Computed values

crystal; case; theory; remark; result
the gas-phase reaction SiH3(OSiH3) → SiH3 + OSiH3; -; a collision-limit estimate on PBE0-D3(BJ); not checked against measurements; "upper bound on log10(k∞/s⁻¹) at 200 °C -37.6; upper bound on log10(k∞/s⁻¹) at 300 °C -27.8; upper bound on log10(k∞/s⁻¹) at 400 °C -20.9"
AlMe2Cl adsorbed on α-cristobalite SiO2(101) with 4.9 single silanols per nm²; molecular adsorption, coverage 0.61 nm⁻²; ωB97M-V//r²SCAN+rVV10; the same calculation in r2SCAN+rVV10 missed its lab check; adsorption energy relative to ½ [AlMe2Cl]2 -0.71 eV